| crystal | space group | system | method | remark | result |
|---|---|---|---|---|---|
| CdO3Sb | No. 146 | neutral Cd vacancy defect (VCd) (site 2 of 2), 30-atom supercell | HSEsol | doubtful | total magnetic moment per cell 0.222 Bohr magnetons; largest single-site spin moment (m_max) 0.133 Bohr magnetons |
| CoFeTaTi | No. 216 | neutral antisite Ta on the Fe sublattice (TaFe), 32-atom supercell | OFR2 | doubtful | total magnetic moment per cell 12.36 Bohr magnetons |
| Rb3K2AuBi2 | R-3m | neutral Au vacancy, 32-atom cell | PBEsol | - | total magnetic moment per cell 0.988 Bohr magnetons; largest single-site spin moment (m_max) 0.104 Bohr magnetons |
| L21 Co2FeSi | - | substitutional Pd on the Fe site (PdFe), 1 out of 8 | WC | doubtful | total magnetic moment per cell 37.8 Bohr magnetons |